Computed values

orthorhombic KAgPaSe₃ (Cmcm) by r2SCAN+rVV10 -> DOS effective mass md* of the conduction band 8.2 mₑ, conduction band effective density of states Nc at 300 K 5.9e+20 per cm³, gap to the next-higher conduction band in the same spin channel 0.00 eV, hole density-of-states effective mass 27 mₑ, valence band effective density of states Nv at 300 K 3.5e+21 per cm³, energy offset ΔE to the next same-spin valence band 0.00 eV
MgHgO2 (R-3m) by r²SCAN -> DOS effective mass md* of the conduction band 1.9 mₑ, conduction band effective density of states Nc at 300 K 6.6e+19 per cm³, energy separation to the next conduction band 2.75 eV, effective mass of holes 2.1 mₑ, hole density-of-states effective mass 4.5 mₑ, valence band effective density of states Nv at 300 K 2.4e+20 per cm³
monoclinic RbBe₂P₃O₁₀ (C2/c) by r²SCAN -> DOS effective mass md* of the conduction band 0.54 mₑ, conduction band effective density of states Nc at 300 K 1e+19 per cm³, energy separation to the next conduction band 1.92 eV, effective mass of holes 30 mₑ, hole density-of-states effective mass 20 mₑ, valence band effective density of states Nv at 300 K 2.2e+21 per cm³
monoclinic CaCrP₄O₁₂ (C2/c) by r2SCAN+U -> DOS effective mass md* of the conduction band 14 mₑ, conduction band effective density of states Nc at 300 K 1.3e+21 per cm³, gap to the next-higher conduction band in the same spin channel 0.00 eV, ΔE from CBM to opposite-spin CBM 1.04 eV, effective mass of holes 10 mₑ, hole density-of-states effective mass 6.1 mₑ
triclinic C₉H₉BrCuN₅ (P-1) by r2SCAN+rVV10 -> DOS effective mass md* of the conduction band 3.1 mₑ, conduction band effective density of states Nc at 300 K 1.4e+20 per cm³, energy separation to the next conduction band 0.28 eV, effective mass of holes 18 mₑ, hole density-of-states effective mass 13 mₑ, valence band effective density of states Nv at 300 K 1.2e+21 per cm³
Cr2PaMoO8 (C2) by r2SCAN+U -> DOS effective mass md* of the conduction band 1.2 mₑ, conduction band effective density of states Nc at 300 K 3.3e+19 per cm³, gap to the next-higher conduction band in the same spin channel 0.93 eV, ΔE from CBM to opposite-spin CBM 0.85 eV, effective mass of holes 2.7 mₑ, hole density-of-states effective mass 2.7 mₑ
orthorhombic Ba₂LaAlTe₅ (Cmc2₁) by r2SCAN+rVV10 -> DOS effective mass md* of the conduction band 0.70 mₑ, conduction band effective density of states Nc at 300 K 1.5e+19 per cm³, energy separation to the next conduction band 0.07 eV, effective mass of holes 0.65 mₑ, hole density-of-states effective mass 0.95 mₑ, valence band effective density of states Nv at 300 K 2.3e+19 per cm³
monoclinic Li₃CeY₂Se₆ (C2/m) by r²SCAN -> DOS effective mass md* of the conduction band 0.90 mₑ, conduction band effective density of states Nc at 300 K 2.1e+19 per cm³, gap to the next-higher conduction band in the same spin channel 0.15 eV, ΔE from CBM to opposite-spin CBM 0.07 eV, hole density-of-states effective mass 23 mₑ, valence band effective density of states Nv at 300 K 2.8e+21 per cm³
monoclinic samarium niobate by r²SCAN -> DOS effective mass md* of the conduction band 2.5 mₑ, conduction band effective density of states Nc at 300 K 9.7e+19 per cm³, energy separation to the next conduction band 0.03 eV, effective mass of holes 2.1 mₑ, hole density-of-states effective mass 2.7 mₑ, valence band effective density of states Nv at 300 K 1.1e+20 per cm³
monoclinic Bi₂FeTiO₆ (P2₁/c) by r2SCAN+U -> DOS effective mass md* of the conduction band 1.0 mₑ, conduction band effective density of states Nc at 300 K 2.5e+19 per cm³, gap to the next-higher conduction band in the same spin channel 0.12 eV, hole density-of-states effective mass 25 mₑ, valence band effective density of states Nv at 300 K 3.1e+21 per cm³, energy offset ΔE to the next same-spin valence band 0.00 eV
monoclinic Tm₃U₂O₁₀ (C2/m) by r2SCAN+U -> DOS effective mass md* of the conduction band 3.4 mₑ, conduction band effective density of states Nc at 300 K 1.6e+20 per cm³, gap to the next-higher conduction band in the same spin channel 0.54 eV, ΔE from CBM to opposite-spin CBM 0.93 eV, effective mass of holes 8.7 mₑ, hole density-of-states effective mass 12 mₑ
tetragonal Cs₂RbIn₉ (I-4m2) by r²SCAN -> DOS effective mass md* of the conduction band 0.32 mₑ, conduction band effective density of states Nc at 300 K 4.6e+18 per cm³, energy separation to the next conduction band 0.39 eV, effective mass of holes 0.21 mₑ, hole density-of-states effective mass 1.5 mₑ, valence band effective density of states Nv at 300 K 4.4e+19 per cm³